When Si randomly substituted for Ru in ruthenium monosilicide in Pm3̄m, No. 221 (concentration 24% on the ruthenium sublattice, 11.8 per 100 sites overall) is calculated with DFT (PBEsol) (remark: the lattice partly rebuilt itself on relaxing; a cell changed shape, which a film might not allow; not fully relaxed), the typical distance from Ru to the nearest Ru is 2.88 Å, the typical distance from Ru to the nearest Si is 2.38 Å and the typical distance from Si to the nearest Si is 2.48 Å.